- O interstitial in low-density amorphous InGaZnO4 (5.53 g/cm³), at a site where it rests at charge 0 as a peroxide ion, with O bonded to Ga at 1.87 Å, Zn at 1.95 Å, and O bonded to Zn at 1.96 Å, Zn at 2.19 Å: DD-PBE0 (remark: a learned potential made the glass; not checked against measurements, and a related check on crystals missed; a single hole may be bound too weakly; one site in one model; includes a lasting rearrangement of the glass) transition level below conduction band (0/-1) 1.65 eV, transition level above valence band (0/-1) 2.07 eV